| Crystal | measured | Method | Remark | Result |
|---|---|---|---|---|
| monolayer PtSe2 on Td-MoTe2 | - | r²SCAN+rVV10 | - | unrelaxed work of separation 0.261 J/m²; spacing 3.391 Å; work function of the contact 4.778 eV; change of vacuum level on adding the sheet 0.167 eV |
| cubic TiRu (100)/NiAs-type RhTe (10-10) junction | - | r²SCAN+rVV10 | - | work of separation 3.46 J/m²; shortest distance across 2.41 Å; contact potential -0.74 eV |
| SiO2(amorphous)/HfO2(largely crystalline) with a layer of 75% Ca–25% Mg mixed oxide | - | r²SCAN | a learned potential made the glass | threshold shift -0.756 V; added thickness 1.872 Å; energy per cation from its crystalline oxide -0.467 eV |
| cubic ZnSe (100)/cubic GaAs (100) heterojunction, lattice match 2 | the interface of GaAs with ZnSe: valence band offset = 0.96 eV (in size, (110) face, ZnSe grown on GaAs at 300 C, XPS) | r²SCAN+rVV10 | - | valence offset (film less substrate) -0.45 eV |